MgSrSe2 (No. 123)
functional: WC
remark: doubtful: it includes the strain energy of another functional's geometry
excess enthalpy over a mechanical mixture of Fm-3m MgSe and Fm-3m SrSe: 144.6 meV/atom